Mn$_2$Rh$_3$As (P-3m1) was studied in DFT-r2SCAN, where its enthalpy of formation equals -0.46 eV atom⁻¹.
Within r2SCAN+rVV10, Fr$_3$Ra$_2$SbBr$_4$ (P4/mmm) is found to have an enthalpy of formation of -1.82 eV atom⁻¹.
Cs$_2$Ni$_3$Sn$_5$Bi$_2$ (P6/mmm) was studied in DFT-r2SCAN, where its enthalpy of formation equals -0.25 eV atom⁻¹.
Within DFT-r2SCAN, La2Co2O5 (Ima2) is found to have an enthalpy of formation of -2.52 eV atom⁻¹.
Zr$_6$RuSn$_2$ (P-3m1) was studied in DFT-r2SCAN, where its enthalpy of formation equals -0.26 eV atom⁻¹.
K$_2$Au$_{15}$Pb$_2$ (R-3m) was studied in DFT-r2SCAN, where its enthalpy of formation equals -0.14 eV atom⁻¹.
Within DFT-r2SCAN, Ag$_6$Al$_2$Ge$_2$O$_9$ (P1) is found to have an enthalpy of formation of -1.45 eV atom⁻¹.
SrBi$_2$O$_4$ (P4/mmm) was studied in r2SCAN+rVV10, where its enthalpy of formation equals -1.79 eV atom⁻¹.
Within r2SCAN+U, K$_2$CuMnF$_6$ (Cmmm) is found to have an enthalpy of formation of -2.71 eV atom⁻¹.
Within DFT-r2SCAN, SrRhF$_6$ (R-3) is found to have an enthalpy of formation of -2.68 eV atom⁻¹.
post-perovskite Mn2O3 (Cmcm) was studied in DFT-r2SCAN, where its enthalpy of formation equals -1.98 eV atom⁻¹. When Mn2O3 (phase not stated) is measured, the formation enthalpy is -957.6 kJ/mol (298 K).
Within r2SCAN+D3, Li$_3$VO$_4$ (lithium orthovanadate) (Pmn2$_1$) is found to have an enthalpy of formation of -2.58 eV atom⁻¹.
Within r2SCAN+rVV10, Na$_2$SnSe$_3$ (P2$_1$/c) is found to have an enthalpy of formation of -0.92 eV atom⁻¹.
Within DFT-r2SCAN, SrFe2P2 (I4/mmm) is found to have an enthalpy of formation of -0.79 eV atom⁻¹.
Within DFT-r2SCAN, GdPd6Ag (P4/mmm) is found to have an enthalpy of formation of -0.42 eV atom⁻¹.
Mn$_2$FeO$_4$ (C2/c) was studied in DFT-r2SCAN, where its enthalpy of formation equals -1.93 eV atom⁻¹.